Computed values

formula  space group  lab value  functional  shear modulus [GPa]  Young's modulus [GPa]
cubic Cu6ZnAl  Fm-3m, #225  -  DFT (r2SCAN)  41  112
triclinic Cu5TaO6  P-1, #2  -  r²SCAN+U  36  98
monoclinic Cu21OTe16  Pm, #6  -  DFT (r2SCAN)  20  52
monoclinic TiGeO4  P21/c, #14  -  DFT (r2SCAN)  131  333
Hf3ZnN  Cmcm  -  DFT (r2SCAN)  104  256
monoclinic Lu2Hf2O7  C2/m, #12  -  DFT (r2SCAN)  29  82
Cs2CuVO5  P21/m  -  r²SCAN+U  10  26
monoclinic Na2AgAuSe2  C2/m, #12  -  DFT (r2SCAN)  7  19
trigonal Ti2TaRe3  P-3m1, #164  -  DFT (r2SCAN)  113  296
cubic MnBe3  Pm-3m, #221  -  DFT (PBEsol)  112  272
cubic Cu3Ag6Zn2Si2  I-43m, #217  -  DFT (r2SCAN)  27  75
orthorhombic NbGaSi  Cmcm, #63  -  DFT (r2SCAN)  113  273
Be3TeSe2  Cmc21  -  r²SCAN+rVV10  51  124
Mg3Al13O2  P-3m1  -  DFT (r2SCAN)  48  124
tetragonal MgBeSn2P4  I-4, #82  -  DFT (r2SCAN)  39  99
cubic Ac4Ge3  I-43d, #220  -  DFT (r2SCAN)  25  64
rhombohedral Hf2Zr2AsN4Br2  R-3m, #166  -  r²SCAN+D4  28  75
cubic Li3Mn4FeNi3CuGe4  P-43m, #215  -  DFT (r2SCAN)  59  149
C8H8BNF2  P21  -  r²SCAN+D4  4  11
monoclinic Y2O3  C2/m, #12  Y2O3 (Ia-3): shear modulus = 67 GPa; Y2O3 (cubic, Ia-3): Young's modulus = 165 GPa (ceramic)  DFT (r2SCAN)  69  181
monoclinic KSbP2S6  P21, #4  -  r²SCAN+rVV10  11  27
cubic La3Ag  Pm-3m, #221  -  r²SCAN+rVV10  12  32
orthorhombic (H3O)NO3  Pna21, #33  -  r²SCAN+rVV10  10  25
triclinic Be2In2Al2SeS7  P1, #1  -  r²SCAN+rVV10  31  78